Simulation summary

Compound, Space group, Theory, Result
monoclinic Pd3Sn4, C2/m, r²SCAN, bulk modulus 104 GPa
HfZr4N4, I4/m, r²SCAN, elastic shear modulus 123 GPa; modulus of elasticity in tension 311 GPa
(107) tetragonal Zr2Zn surface, I4/mmm, r²SCAN+rVV10, E_surf 1.98 J m⁻²
trigonal MnFeGe, P-3m1, r²SCAN, density ρ 7.74 g/cm³; E_compound − E_competing phases 97 meV/atom; energy of cohesion 3.98 eV/atom; DOS at the Fermi level 0.57 per eV per atom
rhombohedral Li2BaPt, R3m, r²SCAN, net magnetization 0.00 Bohr magnetons per atom
triclinic TiV15O24, P1, r²SCAN+U, formation energy -2.56 eV/atom
tetragonal Nb4CrSi3, I4/mcm, "r²SCAN, with independent particles", film extinction coefficient at 365 nm 2.72; film refractive index at 365 nm 2.98
trigonal lithium strontium orthosilicate, P3121, r²SCAN+rVV10, density ρ 3.60 g/cm³; E_compound − E_competing phases -19 meV/atom; energy of cohesion 5.61 eV/atom